Computed values

| compound | symmetry | functional | result |
|---|---|---|---|
| monoclinic Cu2CdSnSe2S2 | No. 5 | r2SCAN+rVV10 | density ρ 5.36 g/cm^3; formation energy ΔE_cp relative to the most competing phases 18 meV/atom; cohesive energy 3.56 eV per atom |
| orthorhombic MnFeGa | No. 62 | DFT (r2SCAN) | density ρ 7.57 g/cm^3; formation energy ΔE_cp relative to the most competing phases 12 meV/atom; cohesive energy 3.73 eV per atom; DOS at E_F 0.40 per eV per atom |